DFT results

compound	symmetry	case	theory	remark	result
intermetallic FePtPdNi	Pmmm, no. 47	ε = +2% along [001], all other strain components zero	DFT-PBE	-	magnetization M 1.19 μB per atom
gadolinium nickel antimonide (Gd10NiSb5)	I422, no. 97	-	PBE+U	-	calculated gap between occupied and unoccupied bands at the sampled k-points (may overestimate the band gap, reported as 0 below 0.1 eV) 0.00 eV
Ca5As3H	P63/mcm, no. 193	-	DFT-PBEsol	-	average volume per atom 22.1 Å³ per atom
ScAlO3 (scandium orthoaluminate)	R32, no. 155	-	AM05	doubtful: it includes the strain energy of another functional's geometry	formation energy per atom -3.33 eV atom⁻¹
lithium bromide (Li2Br3)	R-3c, no. 167	at 4 GPa	DFT-PBEsol	-	average DOS within approximately ±0.2 eV of the Fermi level 0.914 states/eV per atom
CuMnO2	P-1	on the lattice of NaMnO2	DFT-PBEsol	-	magnetization M 0.00 μB per atom
ordered Ta0.5Nb0.5C	P3m1, no. 156	fixed TaNbN2 cell	DFT-PBE	-	average DOS within approximately ±0.2 eV of the Fermi level 0.665 states/eV per atom; mean carrier speed at the Fermi energy 4.084 10⁵ m/s
intermetallic AgAl5	P2/m, no. 10	-	LDA (VWN)	doubtful: the k-mesh, or the interpolation on it, may be too coarse	average DOS within approximately ±0.2 eV of the Fermi level 0.386 states/eV per atom
intermetallic Cu6PtGa	P4/mmm, no. 123	-	PET-OMat-S (machine-learned potential)	-	formation energy per atom -0.12 eV atom⁻¹
magnesium cobalt oxide (MgCoO3)	R-3, no. 148	-	DFT-PBE	-	lattice parameter along the a axis 4.944 Å; lattice constant c 13.65 Å; volumetric mass density 4.526 g/cm^3; average nearest-neighbor distance 1.906 Å
intermetallic RuFe2Pt	P4/mmm, no. 123	ε = +1.6% along [110], all other strain components zero	DFT-PBEsol	-	magnetization M 0.00 μB per atom
GeTiO4	Cmmm, no. 65	-	DFT-PBE	without LO-TO splitting	maximum zone-center phonon frequency (no LO-TO splitting) 772 cm⁻¹
Mg2Hg3STe4	Cm	-	SCAN	doubtful: it includes the strain energy of another functional's geometry	formation energy per atom -0.52 eV atom⁻¹
CoTe (cobalt monotelluride)	P63/mmc, no. 194	-	DFT-PBEsol	-	average DOS within approximately ±0.2 eV of the Fermi level 0.809 states/eV per atom; mean carrier speed at the Fermi energy 3.893 10⁵ m/s
HgZnAsI	P3m1, no. 156	-	PET-MAD-S 1.6+D3(BJ) (machine-learned potential)	without LO-TO splitting	maximum zone-center phonon frequency (no LO-TO splitting) 249 cm⁻¹
ZrSi2O6	C222, no. 21	at 4.5 GPa	DFT-PBEsol	-	average volume per atom 16.5 Å³ per atom
intermetallic LuLaFe4	F-43m, no. 216	-	DFT-PBE	-	magnetization M 1.29 μB per atom
PtSeTe	P3m1, no. 156	-	rev-vdW-DF2	-	lattice parameter along the a axis 3.940 Å; lattice constant c 5.046 Å; volumetric mass density 9.832 g/cm^3; average nearest-neighbor distance 2.625 Å
Mg (elemental magnesium)	R-3m, no. 166	-	MACE-MPA-0 (machine-learned potential)	-	total energy relative to the hexagonal close-packed (A3) phase 3.14 meV atom⁻¹
ordered Hf0.5Ti0.5O2	Pmc21, no. 26	-0.75% biaxial strain parallel to (100)	PET-OMAD-S (machine-learned potential)	-	average volume per atom 18.0 Å³ per atom
MgZnO2	C2/m	-1.5% biaxial strain in the (001) plane	DFT (r2SCAN)	-	CBM effective mass 0.30 m0
ordered Nb0.5Ta0.5ZrSi2	Pmmm, no. 47	-	DFT-PBE	-	average DOS within approximately ±0.2 eV of the Fermi level 0.445 states/eV per atom
InGa5AsSb5	Cm	-	DFT-PBE	-	calculated bandgap 0.00 eV
ordered Sn0.5Ge0.5O2	Pmn21, no. 31	[100] axis strained uniaxially by -1%	mBJ	-	hole conductivity effective mass (directional harmonic mean) 1.841 m0